DFT results

Q: What does DFT-HSE06 give for interstitial F (Fᵢ) in BN (F-43m, #216) (charge +1) (remark: from a small supercell, whose images affect the defect strongly)?
A: The shortest F–N interatomic distance is 1.35 Å, the radial force constant of the shortest F–N pair is 33.5 eV/Å², the shortest F–B interatomic distance is 1.37 Å, the radial force constant of the shortest F–B pair is 23.5 eV/Å², the interatomic distance r_F–N (2nd nearest N) is 1.89 Å and the radial F–N force constant kr (2nd closest neighbouring N atom) is 18.3 eV/Å².

Task: estimate the r2SCAN on r2SCAN+rVV10 geometries result for a vacuum-separated HfO₂ (112) slab containing 8 cation planes and constructed from the tetragonal structure (space group P42/nmc) (indexed on a 3.6 × 3.6 × 5.2 Å cell, with 4 H2O taken up on each face per 36 Å² cell) (remark: not checked against measurements).
Answer: bulk energy difference ΔE, parent phase minus monoclinic (P21/c) phase 147.5 meV per cation

Q: What does DFT-HSE06 give for H_i in the interfacial region of SiO₂ on Si(110) (0.1 Å into the Si from interface 2, bonded to 2 Si at charge +1, bonded to 1 Si at charge -1) (remark: one site in one model; a metastable level; this method missed its lab check; includes rebonding)?
A: The charge transition level above the Si VBM for -1 → 0, at the fixed geometry of the initial charge state is 0.20 eV, the relaxation energy after the vertical transition from charge -1 to 0 is 0.36 eV and the configuration coordinate displacement ΔQ for the 0/-1 transition is 3.5 amu^½ Å.

Task: estimate the rev-vdW-DF2 result for (CH₃)₃CN adsorbed on the Mo(321) surface.
Answer: net Bader charge of the adsorbate -0.94 e, change in work function due to adsorption of one adsorbate per 1.11 nm² -0.42 eV and harmonic ν_max of the adsorbate 3006 cm⁻¹

Q: What does scalar-relativistic LDA give for an isolated system of one neutral nickel atom and one neutral zinc atom (lowest electronic state found, head-on collision, by centre-of-mass energy) (remark: not checked against measurements)?
A: The distance of closest approach r0 at E = 1000 eV is 0.537 Å and the distance of closest approach r0 at E = 3000 eV is 0.3829 Å.

Task: estimate the transition-state theory on optB88-vdW//r2SCAN+rVV10 result for the reaction iPrOH → OiPr* + H* (by O-H scission; iPrOH = isopropanol) on pristine Cu(111) (0.88 nm² cell, gas at 10 Pa) (remark: r2SCAN+rVV10 missed its lab check on sticking probabilities; assumes that the H is carried off).
Answer: log10 of the net rate per site in s⁻¹ at 150 °C, ignoring competing reactions -4.3, log10 of the net rate per site in s⁻¹ at 250 °C, ignoring competing reactions -3.3, log10 of the net rate per site in s⁻¹ at 350 °C, ignoring competing reactions -2.6 and log10 of the net rate per site in s⁻¹ at 450 °C, ignoring competing reactions -2.1

Q: What does r2SCAN-D4//ωB97X-D3(BJ) give for gaseous TaCl(NH2)⁺ (triplet, cation of: amidochlorotantalum) (remark: the singlet is spin-contaminated, so the true gap is probably about twice this; a ground state's spin is unsure)?
A: The S–T gap E_singlet − E_triplet (without ZPVE) is 0.14 eV.

Task: estimate the harmonic transition-state theory on r2SCAN+rVV10//rev-vdW-DF2 result for the reaction SiFI* → SiI* + F* on Si-terminated hexagonal MoSi2(10-11) (remark: the same calculation in rev-vdW-DF2 missed its lab check on barriers; the surface itself rearranges).
Answer: log10 of the forward rate constant in s⁻¹ at 200 °C 6.6, log10 of the forward rate constant in s⁻¹ at 300 °C 7.6 and log10 of the forward rate constant in s⁻¹ at 400 °C 8.3

Q: What does ωB97M-V/SMD//B3LYP-D4 with 12 explicit outer waters give for the reaction [VOF₄(H₂O)]⁻(aq) ⇌ [VOF₄(OH)]²⁻(aq) + H⁺(aq) (remark: this method missed its lab check; the method's mean absolute error on like measurements is 1.6 log units)?
A: The negative base-10 logarithm of the acid dissociation constant at 25 °C is 7.5 and the ΔG°_rxn(25 °C) is 42.6 kJ/mol.

Task: estimate the PBE0-D3(BJ) result for gaseous TaF5(NH3).
Answer: total dipole moment 4.94 D, ε_HOMO -10.93 eV, calculated E_LUMO − E_HOMO 9.35 eV, ZPE 131.7 kJ/mol, standard-state entropy at 298 K 402 J/(mol K) and strongest IR band position (harmonic) 677 cm⁻¹

Task: estimate the LC-ωPBE-D3(BJ)/SMD//B3LYP-D4 result for the wet chemical oxidation of the Si-Si bond in silicon (cluster model SiH₂(OH)-SiH₃) by aqueous HO₂⁻ (3 further explicit waters, etchant at 1 mol/L, multistep oxidation) (remark: this method missed its lab check).
Answer: Gibbs energy of activation at 25 °C taken as the largest increase from the reactants or any preceding minimum 51.7 kJ/mol and per-bond log10 TST rate (rate in s⁻¹) for 1 M etchant at T = 25 °C 3.7

Q: What does r2SCAN+rVV10 give for a SrRuO₃/t-KNbO₃ (P4mm)/SrRuO₃ (001) junction with SrO-terminated electrodes at zero bias (short circuit) (17 cation planes thick, ending in NbO2, cubic perovskite SrRuO3 strained to fit the film, abrupt single-domain model, at the interface that the polarization points away from) (remark: not checked against measurements)?
A: The interfacial Nb–Sr contact density (Nb in the film, Sr in the electrode) is 25.4 per nm², the shortest Nb(film)–Sr(electrode) distance is 3.54 Å, the mean contact distance d(Nb_film–Sr_electrode) is 3.54 Å, the interfacial K–Sr contact density (K in the film, Sr in the electrode) is 6.3 per nm², the shortest K(film)–Sr(electrode) distance is 4.15 Å and the mean contact distance d(K_film–Sr_electrode) is 4.15 Å.

Q: What does PBE0-D3(BJ) give for gaseous AsEtCl2?
A: The d(As-C), centre to ligand is 1.962 Å, the d(As-Cl), centre to ligand is 2.185 Å, the intrinsic atomic orbital charge on the central As is 0.73 e and the q(As) of the central atom from Bader analysis is 1.19 e.

Task: estimate the DFT-r2SCAN result for an O atom (bonded to 2 In and 1 Zn; 2.88 Å from the defect) at interstitial H (charge -1; as H on metal; nearest metals In at 1.8 Å, In at 2.9 Å, Zn at 3.3 Å, In at 3.4 Å and Zn at 3.5 Å) in low-density a-InGaZnO₄ (ρ = 5.24 g/cm³) (remark: such values missed their lab check; a learned potential made the glass; usually not the lowest form at this charge).
Answer: oxygen-17 quadrupolar coupling C_Q 4.16 MHz and electric field gradient asymmetry parameter 0.53

Q: What does PBE0-D3(BJ)//ωB97X-D3(BJ) give for the gas-phase conversion of Nb(CH₃)₃Cl₂ to Nb(SiH₃)(CH₃)₃Cl via silylation by SiH₄ with release of HCl (remark: not checked against measurements)?
A: The enthalpy change from reactants to products at 298 K is 148.5 kJ/mol.

Task: estimate the HISS result for aluminum on the gallium site with added fluorine near the interface of a-Al₂O₃ on a-InGaZnO₄ (0.4 Å into the amorphous InGaZnO4 from interface 1) (remark: one site in one model; includes a wider rearrangement of the stack; not checked against measurements).
Answer: defect passivation energy, F₂ molecule reference, mid-gap Fermi level of amorphous InGaZnO₄ (negative = energy released) -3.08 eV and passivation energy relative to HF less 1/2 H₂, EF at midgap of amorphous InGaZnO₄ (negative if exothermic) -0.04 eV

Task: estimate the HSE06-D3(BJ)//r2SCAN+rVV10 result for the reaction O-H* + MoO2Cl2 → O-MoO2Cl* + HCl at a full inhibitor layer of (dimethylamino)trimethylsilane (bound by SiMe3(NMe2) + H* → SiC3H9* + C2H7N; 2.0 per nm²) on β-phase Si₃N₄(0001) covered by 6.0 OH and 6.0 NH per nm² (1.50 nm² cell) (remark: not checked against measurements; from a constrained structure, not a true saddle; the slab has a lower form).
Answer: apparent barrier (transition state vs. separated reactants) 0.62 eV and reaction barrier from the adsorbed state 1.12 eV

Q: What does r2SCAN ΔSCF give for an O atom (bonded to 3 Hf at 2.00 to 2.10 Å; 3.4 Å into the amorphous HfO2 from the electrode's outer plane) in a stack of amorphous HfO₂ film between (111)-oriented platinum electrodes (remark: atoms' shifts narrowly missed their lab check; one small model of the interface; the stack has a lower, rebuilt form; the shift's zero is unsure by a few tenths of an eV)?
A: The oxygen 1s binding energy minus its average over the amorphous HfO₂ region 3 to 5.5 Å away from the metal is -0.24 eV.

Q: What does PBEsol on rescaled r2SCAN geometries give for vacancy-trapped hydrogen in Re (P6₃/mmc, #194) (vacancies in equilibrium, under 1 bar of H2, if no compound forms) (remark: not checked against measurements)?
A: The log₁₀ ceq (dissolved H atoms per host atom, T = 100 °C) is -44.2, the log₁₀ ceq (dissolved H atoms per host atom, T = 400 °C) is -25.9 and the log₁₀ ceq (dissolved H atoms per host atom, T = 800 °C) is -17.5.

Q: What does DFT-r2SCAN give for a Si dangling bond (backed by three O) near the interface of SiO2 on Si0.5Ge0.5(001) strained to Si (3.6 Å into the amorphous SiO2 from interface 2, total charge 0, reaction: Si• + HCl → Si-Cl + H) (remark: one path at one site in one model; an end point may not be fully relaxed; not checked against measurements)?
A: The activation barrier in the forward direction is 0.36 eV, the activation energy for the reverse reaction, Ea,r is 0.73 eV and the reaction energy (negative = exothermic) is -0.37 eV.

Task: estimate the B2GP-PLYP-D3(BJ)//ωB97X-D3(BJ) result for gaseous AsCl2(OEt) (name: dichloro(ethoxy)arsine) (remark: not checked against measurements).
Answer: vertical ionization energy 10.52 eV, adiabatic electron affinity 1.32 eV and vertical detachment energy of the anion 3.27 eV

Task: estimate the DFT-HSE06 result for an O vacancy in amorphous In-Ga-Zn oxide (In:Ga:Zn = 3:1:1) (mean over 4 sites with 4 In around the O site) (remark: a learned potential made the glass; not checked against measurements; the RPA puts such levels lower in energy; leaves out sites that trap nothing; some of its traps are shallow in r2SCAN, and may ionise in a larger cell).
Answer: E_CBM − ε(+2/0), with any energy-lowering hop made in each charge state -0.38 eV

Task: estimate the r2SCAN molecular dynamics result for one impact of a neutral 36 eV Ar atom on graphite(0001) (incident along the normal, aimed at a point 0.1 Å from the highest C atom, on a line that passes 0.10 Å from C at the top and 1.36 Å from C at the top, slab at 0 K, depths below the host's highest atom, negative above it) (remark: one trajectory, not a mean).
Answer: projectile depth at 64.4 fs -0.76 Å, projectile depth at 77.8 fs -1.43 Å, projectile depth at 88.6 fs -2.08 Å and projectile depth at 99.2 fs -2.73 Å

Task: estimate the r2SCAN+rVV10 result for ZrO₂, polar orthorhombic phase (Pca21) ((011) film at -3% biaxial strain).
Answer: ρ 6.231 g/cm^3 and effective IR-active phonon frequency 318 cm⁻¹